According to vdW-DF2, N2O adsorbed on Ir(111), with a quarter layer of O in fcc hollows (2×2) (coverage 0.98 per nm², intact) (remark: at best metastable, as a reacted form is lower in r2SCAN+rVV10) has a shortest bond from adsorbate N to surface Ir of 2.12 Å.